Simulation summary

| formula | symmetry | case | method | remark | result | experiment |
|---|---|---|---|---|---|---|
| TiW | Cmmm, orthorhombic | Sc atom occupying a Ti lattice site (ScTi), 1/16 substitution | DFT (r2SCAN) | - | density of states within about 0.4 eV of the Fermi level 1.168 states/eV per atom | - |
| (100) HfZrSi4 surface | Pmma, orthorhombic | 7.3 Å thin film | DFT (PBE) | - | mean distance to the nearest neighbour 2.525 Å; distance between the film's outermost nuclei 5.754 Å; shortest distance between two atoms 2.387 Å | - |
| (110) rutile TiO2 surface | - | 9.7 Å thin film | DFT (PBE) | - | electron affinity 5.9 eV | TiO2 (rutile, P42/mnm): electron affinity 4 eV (single crystal, derived from Au barrier height, assuming effective mass 9 m0, Au Schottky barrier) |
| (11-20) KMo2AgC2 surface | P-6m2, hexagonal | 9.3 Å thin film | DFT (PBEsol) | - | mean distance to the nearest neighbour 2.205 Å; distance between the film's outermost nuclei 9.405 Å; shortest distance between two atoms 1.881 Å | - |
| (010) Nb2Cr2CN surface | P21/m, monoclinic | 6.1 Å thin film | PET-OMat-S (machine-learned potential) | - | surface energy 2.7 J/m² | - |
| Ga2BiSe4 | P4/nnc, tetragonal | neutral vacancy on the Bi sublattice (VBi), 28-site supercell | optB86b-vdW | - | net spin moment of the cell 0.918 μB; largest spin moment on one atom 0.093 μB | - |
| CdCl2 | R-3m | sheet, 2 layers | PBE+D3(BJ) | - | electron affinity 4.3 eV | - |
| Pd6GeSi2 | P3, trigonal | - | DFT (PBE) | - | lattice constant a 6.636 Å; lattice constant c 3.488 Å | - |
| TiSiO4 | Cmmm | (100) surface, 12.6 Å film | DFT (PBE) | - | ionization potential 7.6 eV | - |
| SrCdF4 | P4/mmm, tetragonal | - | DFT (r2SCAN) | doubtful: the cell and its end members may not have kept one structure | energy of mixing from CdF2 and SrF2 in the Fm-3m structure 27.39 meV/atom | - |
| ZrN | - | (10-10) film, about 8 Å thick, with Ta for the outermost Zr | DFT (PBE) | - | work function 3.8 eV | - |
| (110) zinc blende MgSe surface | - | 10.5 Å thin film | DFT (PBEsol) | - | ionization potential 6.2 eV | - |
| HfGeSi4N8 | Pm, monoclinic | - | DFT-LDA | - | volume 12 Å³ per atom | - |
| (010) CdBiS2Br surface | C2/m, monoclinic | 6.0 Å thin film | DFT (r2SCAN) | - | ionization potential 5.9 eV | - |
| W3Mo | Cmmm, orthorhombic | - | DFT (r2SCAN) | - | density of states within about 0.4 eV of the Fermi level 0.466 states/eV per atom | - |
| SrBiS2F | P4/nmm, tetragonal | freestanding sheet, 2-layer slab | r2SCAN+rVV10 | - | ionization potential 5.3 eV | - |
| SnBiSbS4 | - | freestanding sheet | PBE0@PBE | doubtful: the k-points may have missed a band edge, or a crossing of bands | computed widest gap near the Fermi level 1.642 eV; computed gap between filled and empty levels 1.642 eV | - |
| (100) TiNiSi surface | P4/nmm, tetragonal | 9.0 Å thin film | DFT (PBE) | - | mean distance to the nearest neighbour 2.408 Å; distance between the film's outermost nuclei 7.428 Å; shortest distance between two atoms 2.317 Å | - |
| MoSeS | P-3m1, trigonal | neutral Mo-on-S antisite defect (MoS), (0001) biaxial strain ε = +3.6% (indexed on the ordered crystal's axes), 24 atoms per cell | RPBE | - | net spin moment of the cell 2 μB; largest spin moment on one atom 1.258 μB | - |
| CuTi2S4 | I41/amd, tetragonal | - | GFN1-xTB (tight binding) | - | density of states within about 0.4 eV of the Fermi level 1.013 states/eV per atom | - |
| InGa | Pm-3m | - | DFT-LDA | doubtful | density of states within about 0.4 eV of the Fermi level 0.473 states/eV per atom | - |
| TaNbN2 | Pc | - | RPBE | - | energy of formation -1.0 eV per atom | - |
| ScZnInO4 | R3m, rhombohedral | - | DFT (PBE) | - | hole mass (harmonic mean over directions) 2.049 m_e; shear modulus (Hill average) 51.84 GPa; Young's modulus (Hill average) 138.6 GPa; elastic constant C11 230.4 GPa; elastic constant C12 139.4 GPa | - |
| (101) SrFe2As2 surface | I4/mmm, tetragonal | 7.5 Å thin film | DFT (PBE) | doubtful | mean distance to the nearest neighbour 2.455 Å; distance between the film's outermost nuclei 5.744 Å; shortest distance between two atoms 2.248 Å | - |